Computed values

Q: What does optB88-vdW//r2SCAN+rVV10 give for the reaction Mo(NMe2)4 → Mo(NMe2)3* + NMe2* (with further changes of bonds; Mo(NMe2)4 = tetrakis(dimethylamido)molybdenum) on hydroxylated m-ZrO2(-111) with 4.5 bridging OH/nm² (1.33 nm² of surface per supercell) (remark: r2SCAN+rVV10 missed its lab check on barriers; a lower path may exist; includes a rearrangement of the surface; its electronic state is in doubt)?
A: The activation energy Ea referenced to the adsorbed state is 1.12 eV.

Task: estimate the ωB97M-V//ωB97X-D3(BJ) result for the gas-phase dissociative ionization e⁻ + Ni(OAc) → Ni + OAc⁺ (rearranged) + 2 e⁻ (remark: not checked against measurements).
Answer: thermochemical onset at 0 K 11.73 eV

Q: What does r2SCAN+rVV10 give for a freestanding (101)-oriented tetragonal Hf0.5Zr0.5O2 (P42/nmc) thin film with a thickness of 8 cation layers (indices defined for lattice constants 3.6, 3.6, 5.2 Å, hafnium and zirconium occupying alternate planes, double-sided adsorption with 4 H2O per side in a 45 Å² cell) (remark: this method missed its lab check)?
A: The surface formation energy (mean of both faces, relative to the crystal and free H2O at 0 K) is -0.3 J m-2 and the ΔE_ads per H2O vs. the bare slab (exothermic if negative) is -1.264 eV.

Task: estimate the harmonic transition-state theory on optB88-vdW//rev-vdW-DF2 result for the reaction cyclo[C(CHCH2)CHCH(O)CHCHCH]* → cyclo[C(CCH2)CHCH(O)CHCHCH]* + H* on Mo(111) (remark: the same calculation in rev-vdW-DF2 missed its lab check on barriers).
Answer: log10(kf/s⁻¹) at 200 °C 5.4, log10(kf/s⁻¹) at 300 °C 6.7, log10(kf/s⁻¹) at 400 °C 7.7 and lg(k_rev/s⁻¹) at 300 °C, site-normalised, unit coverages 6.8

Task: estimate the r2SCAN result for an O vacancy near the HfO2/SiO2/Si0.75Ge0.25(001) interface (Si0.75Ge0.25 strained to Si) (0.3 Å into the Si0.75Ge0.25 from interface 1, the upper (001) face of Si0.75Ge0.25 against SiO2, total charge +1, reaction: Si-H-Si → Si-Si + H on a nearby anion) (remark: one path at one site in one model; not checked against measurements).
Answer: forward activation energy 2.24 eV

Task: estimate the HSE06 (relaxed in HSE06) result for the nitrogen-on-oxygen substitutional defect in amorphous indium-gallium-zinc oxide (In:Ga:Zn molar ratio of 4:2:3) (O site, original bond lengths 2.08 Å (Zn) and 2.11, 2.18, 2.21 Å (In)) (remark: a learned potential made the glass; not checked against measurements, and a related check on crystals missed; one site in one model).
Answer: energy of the oxygen vacancy filling reaction with half a molecule of N2 (defect charge 0 unfilled and -1 filled, Fermi level at the conduction band minimum, negative if favoured) 0.68 eV and energy of the oxygen vacancy filling reaction with half a molecule of N2 (defect charge +2 unfilled and -1 filled, Fermi level at the conduction band minimum, negative if favoured) 0.76 eV

Q: What does BEEF-vdW on rev-vdW-DF2 geometries give for an ordered monolayer of the thiol C18H38S (R-SH → RS* + ½ H2, R = octadecyl) on clean TiN(100) (packing density 3.74 molecules/nm², 1 per supercell) (remark: this kind of calculation missed its lab check; such changes were mostly too negative)?
A: The work-function modification Δϕ due to the coating is 1.48 eV.

Task: estimate the ωB97M-V without VV10//ωB97X-D3(BJ) result for gaseous MoCl4(OtBu) (name: (tert-butoxo)tetrachloromolybdenum).
Answer: magnitude of the dipole moment 6.42 D

Task: estimate the LDA result for tetragonal (P42/nmc) HfO2 with La on 3.12% of the cation sites, Al on 3.12% of the cation sites and compensating vacancies on 1.56% of the O sites (stress-free, one quasi-random Hf30LaAlO63 cell) (remark: the same calculation in r2SCAN+rVV10 missed its lab check; the tetragonal cell is distorted, and is tetragonal only on average).
Answer: energy relative to the polar orthorhombic Pca2_1 phase 2.0 meV per formula unit

Task: estimate the r2SCAN+rVV10 result for tin-doped tetragonal-phase HfO2 (P42/nmc), doping level 18.8% of cation sites (cell and ions relaxed to zero stress, single Hf26Sn6O64 SQS cell) (remark: the tetragonal cell is distorted, and is tetragonal only on average).
Answer: average Z*_Born(Sn) 4.35 e, average Z*_Born(Hf) 5.19 e and average Z*_Born(O) -2.52 e

Q: What does ωB97M-V/SMD//B3LYP-D4 give for the second intermediate in the aqueous cleavage of the Si-N bond of Si(NH2)2F-NH2 (a cluster model of silicon nitride) by F⁻ (3 further explicit waters, etchant at 1 mol/L, associative path; at this point: adduct)?
A: The Wiberg bond order between the central Si and the leaving N is 0.72, the IAO-derived charge of the silicon center is 1.81 e, the leaving-nitrogen IAO charge is -1.02 e and the Wiberg bond index of the newly formed Si–O bond is 0.71.

Task: estimate the B2GP-PLYP-D3(BJ)//ωB97X-D3(BJ) result for the gas-phase dissociation SiCl2(OtBu) → SiCl2 + OtBu (remark: not checked against measurements).
Answer: bond dissociation energy (BDE) at 0 K 3.23 eV

Q: What does r2SCAN+rVV10 + spin-orbit coupling give for substitutional Re on the Zr site in freestanding 1T-ZrS2 monolayer (remark: such values missed their lab check)?
A: The acceptor ionization energy (0/−) is 1.48 eV, the (0/−) thermodynamic transition level below the conduction band edge is 0.01 eV, the ε(0/-1) vs. vacuum is -5.28 eV, the (−/2−) thermodynamic transition level above the valence band edge is 1.86 eV, the (−/2−) thermodynamic transition level below the conduction band edge is -0.36 eV and the ε(-1/-2) vs. vacuum is -4.90 eV.

Task: estimate the rev-vdW-DF2//r2SCAN+rVV10 result for O3 adsorbed on the hydrogen-terminated Si0.5Ge0.5(100) surface with a (2×1) dimer reconstruction and a single H on each dimer atom (coverage 0.82 per nm², reacted: split into O (on Si) and O2 (on Ge and Si), 1 O-O bond opened) (remark: not checked against measurements; one random arrangement of the alloy; other products may be lower).
Answer: energy change on reactive adsorption of the gas-phase molecule (negative if exothermic) -7.00 eV

Q: What does r2SCAN give for an O atom (bonded to 2 In, 1 Ga and 1 Zn; 2.83 Å from the defect) at an O vacancy (charge 0; the missing O was bonded to 1 In, 2 Ga and 1 Zn; nearest metals Zn at 1.7 Å, Ga at 1.8 Å, Ga at 1.9 Å, In at 2.5 Å and Zn at 3.7 Å) in amorphous InGaZnO4 of low density (5.24 g/cm³) (remark: such values missed their lab check; a learned potential made the glass)?
A: The C_Q (e²qQ/h) of ¹⁷O is 3.81 MHz and the electric-field-gradient (EFG) asymmetry η is 0.36.

Task: estimate the transition-state theory on optB88-vdW//r2SCAN+rVV10 result for the reaction [C5H14NSi]* + Mo(MeCp)(CO)2(NO) → MeCp* + [C5H14NSi]Mo(CO)2(NO)* (Mo(MeCp)(CO)2(NO) = dicarbonyl(methylcyclopentadienyl)(nitrosyl)molybdenum) at a full inhibitor layer of (dimethylamino)trimethylsilane (bound by SiMe3(NMe2) → SiC5H14N* + ½ H2; 2.0 per nm²) on clean W(110) surface (1.48 nm² supercell, gas pressure 10 Pa) (remark: not checked against measurements; from a constrained structure, not a true saddle; the final products' energy is unknown; with estimated vibrations).
Answer: log10 of the site-normalized net reaction rate in s⁻¹ at 150 °C, with competing channels neglected -38.3, log10 of the site-normalized net reaction rate in s⁻¹ at 250 °C, with competing channels neglected -31.9 and log10 of the site-normalized net reaction rate in s⁻¹ at 350 °C, with competing channels neglected -27.6

Task: estimate the scalar-relativistic PBE0 result for an isolated neutral P–Sb atom pair (lowest-energy state found, zero impact parameter, as a function of c.m. collision energy) (remark: not checked against measurements).
Answer: r_min at 1 eV 1.758 Å, r_min at 3 eV 1.695 Å, r_min at 10 eV 1.555 Å, r_min at 30 eV 1.346 Å, r_min at 100 eV 1.054 Å and r_min at 300 eV 0.806 Å

Task: estimate the HSE06 result for a near-interface hydrogen interstitial in Al2O3/4H-SiC(0001) (2.5 Å into the 4H-SiC from interface 1, the Si face, (0001), of 4H-SiC against Al2O3, bonded to 1 C + 1 Si at charge +1, bonded to 3 Si at charge -1) (remark: one site in one model; a metastable level; its depth differs with its charge; this method missed its lab check).
Answer: +1/0 CTL referenced to the 4H-SiC VBM 2.78 eV, +1/0 defect level measured down from the conduction-band bottom of 4H-SiC 0.36 eV, Fermi level above the amorphous Al2O3 VBM at which charge states +1 and 0 have equal formation energy 4.34 eV and E_CBM(a-Al2O3) − ε(+1/0) 1.10 eV

Task: estimate the PBEsol on HSE06 geometries result for an interstitial hydrogen atom neighboring a vacancy on the carbon sublattice (H_i–V_C) in 4H-silicon carbide [No. 186] (4H polytype, charge 0, spin 1/2, on the quasi-cubic site of C, about Cs symmetry, nucleus: C with 4 Si at 1.88 to 1.90 Å, 1.9 Å from the atom with the most spin).
Answer: ¹³C isotropic hyperfine parameter a_iso 25.5 MHz, b(¹³C) (where A∥ = a + 2b) 3.94 MHz and spin-up minus spin-down electron count in the atom's Voronoi cell 0.048 electrons

Task: estimate the optB88-vdW//r2SCAN+rVV10 result for the reaction F* + HfCl4 → Cl* + HfFCl3 on amorphous Si3N4 with 4.3 F and 4.3 NH per nm² (1.16 nm² cell) (remark: r2SCAN+rVV10 missed its lab check on barriers; its edge-sharing tetrahedra may be unusually reactive; one patch of a glass that a learned potential made; the slab has a lower form).
Answer: activation energy Ea referenced to the adsorbed state 1.13 eV and transition-state energy relative to the separated reactants 0.14 eV

Task: estimate the HSE06//r2SCAN+rVV10 result for the removal of one surface atom as SiF4(g) on SiO2(0001) (α-quartz, initially bare, Si-O-Si terminated) after O → 2 F substitution at 2.8 sites/nm² (periodic surface cell, 1.44 nm² in area) (remark: not checked against measurements; a rebuilt layer, which a real surface needn't reach; an upper bound).
Answer: lowest removal energy found among the sites, with any ligands supplied by the surface 1.31 eV

Q: What does RPA+rSE@PBEsol//r2SCAN+rVV10 give for the TiCl4/InP(110) adsorption system with a bare substrate (adsorbed as the whole molecule, 0.68 per square nanometre) (remark: not checked against measurements)?
A: The ΔE_ads (negative means binding) is -1.55 eV.

Task: estimate the r2SCAN result for a single vacancy (V_Ge) in diamond-cubic germanium (total magnetization (μB): 0 for q = 0, 1 for q = -1) (remark: the spin is unsure; depends on the cell's size; such values missed their lab check).
Answer: 0 K emission peak width (FWHM) for capture of a VBM hole by the -1 charge state 0.03 eV

Task: estimate the RPBE ΔSCF on r2SCAN+rVV10 geometries result for a B atom (bonded to 3 Br, and to 3 Cu of the surface) of intact adsorbed BBr3 on clean Cu(111) surface (adsorbed at an areal density of 1.14/nm²) (remark: not checked against measurements; at best metastable, as a reacted form is lower).
Answer: B 1s BE shift from B with 3 bonded Br neighbors in BBr3 vapor (WF of the adsorbate-free surface added) -3.06 eV

Task: estimate the harmonic transition-state theory on r2SCAN+rVV10//rev-vdW-DF2 result for the reaction SiHN(CH3)2* → N(CH3)2* + SiH* on Si-terminated NbSi2(10-12) (remark: the same calculation in rev-vdW-DF2 missed its lab check on barriers; the barrier may be too low, as DFT didn't follow the whole path).
Answer: log10(kf/s⁻¹) at 200 °C 9.7, log10(kf/s⁻¹) at 300 °C 10.3, log10(kf/s⁻¹) at 400 °C 10.7 and lg(k_rev/s⁻¹) at 300 °C, site-normalised, unit coverages 6.1

Task: estimate the HSE06 result for wurtzite AlN with 33.3% Nd on the cation sublattice (cell and ions relaxed to zero stress, single Al32Nd16N48 SQS cell).
Answer: basal-plane static dielectric constant at fixed strain 12.14 and static dielectric constant parallel to c at constant strain, ε∥^S 15.31

Q: What does r2SCAN+rVV10 give for an F atom (in F5Mo; bonded to Mo, and to Ru of the surface) of reacted MoF6 (split into F5Mo (on Al and Ru) and F (on Al and Ru)) on pristine RuAl(110) (adsorbed at an areal density of 1.00/nm²) (remark: other products may be lower)?
A: The r(F-Mo) is 1.94 Å, the F–Ru bond length to the surface is 2.26 Å and the height relative to the topmost heavy atom of the surface before adsorption is 2.2 Å.

Task: estimate the ωB97M-V//ωB97X-D3(BJ) result for the gas-phase dissociation Cu(CNMe)⁺ → Cu + CNMe⁺ (CNMe: methyl isocyanide) (remark: not checked against measurements).
Answer: D(0 K) 6.75 eV

Q: What does r2SCAN give for an interstitial hydrogen atom neighboring a substitutional sulfur dopant (H_i–S_Si) in silicon-I (charge +1, C3v symmetry, atom: the defect's S, with 3 Si as neighbours)?
A: The Einstein frequency along the stiffest axis (all other atoms fixed) is 275 1/cm, the ν̃_E (intermediate-stiffness axis, all other atoms fixed) is 273 1/cm and the lowest principal Einstein frequency of the atom with the rest of the lattice held fixed is 211 1/cm.

Q: What does RPBE//rev-vdW-DF2 give for the reaction Ir(s) + O2(g) → IrO2(s) (remark: not checked against measurements)?
A: The ΔEel for the reaction is -1.80 eV, the ΔG_rxn (200 °C, each gas at 1 bar) is -0.80 eV, the ΔG_rxn (300 °C, each gas at 1 bar) is -0.61 eV and the ΔG_rxn (400 °C, each gas at 1 bar) is -0.41 eV.

Q: What does RPBE on r2SCAN geometries give for platinum diffusion by exchange with a vacancy in hafnium nitride [No. 225] (on the N sublattice, in a pair with one N vacancy) (remark: the same calculation in r2SCAN missed its lab check)?
A: The Q at fixed vacancy concentration is 3.05 eV.

Task: estimate the RPBE ΔSCF on r2SCAN+rVV10 geometries result for a surface Co atom (bonded to H and 7 Si; 0.6 Å below the adsorbate-free surface's top heavy atom) beside reacted SiH2(NHtBu)2 (split into C8H21N2Si (on Co and Si) and H (on Co and Si)) on bare CoSi2(111), ending in a Si-Co-Si trilayer (coverage 0.91 per nm²) (remark: its lab check passed, but had no case like this; other products may be lower).
Answer: Co 2p3/2 binding energy shift relative to the substrate peak -0.06 eV